Within transition-state theory on r2SCAN+rVV10, Hf(NO3)4 adsorbed on a full inhibitor layer of acetic acid (bound by AcOH + OH* → C2H3O2* + H2O; 3.4 per nm²) on amorphous SiO2 film surface with an areal OH density of 4.1/nm² (A = 1.45 nm², P = 10 Pa) (remark: not checked against measurements; one patch of a glass that a learned potential made; the slab has a lower form; with estimated vibrations) is found to have a log10 of the equilibrium fractional coverage by the intact molecule at 250 °C, ignoring reactions of -2.1.